Simulation summary

crystal	space group	system	functional	distance from the Pd atom to its nearest neighbour, Ge (charge 0) [Å]	displacement of the Pd atom from the lattice site (charge 0) [Å]	distance from the Pd atom to its nearest neighbour, Ge (charge -1) [Å]	displacement of the Pd atom from the lattice site (charge -1) [Å]
zinc blende Ge0.5Si0.5	No. 216	palladium replacing silicon	DD-RSH-CAM	2.37	0.24	2.37	0.15